At the r2SCAN+rVV10//rev-vdW-DF2 level, the reaction Sc(Me-amd)3(g) + 13/2 SiCl4(g) → ScSi(s) + 11/2 SiCl2(g) + 3 C2H2(g) + 6 HCN(g) + 15 HCl(g) (Me-amd: N,N'-dimethylacetamidinate) (remark: this method missed its lab check, putting depositions too far uphill) shows an electronic energy of reaction of 44.77 eV, a ΔrG at 200 °C, pi = 1 bar for every gas of 25.93 eV, a ΔrG at 300 °C, pi = 1 bar for every gas of 22.53 eV and a ΔrG at 400 °C, pi = 1 bar for every gas of 19.14 eV.